DFT results

pyrochlore KOs2O6
functional: DFT (r2SCAN)
spin moment of osmium: 0.66 μ_B

β-pyrochlore CsOs2O6
functional: r2SCANh
spin moment of osmium: 0.94 μ_B

RbOs2O6 (Fd-3m)
functional: HSEsol
spin moment of osmium: 1.15 μ_B

rutile-type osmium(IV) oxide
functional: r2SCAN+D3
spin moment of osmium: 0.00 μ_B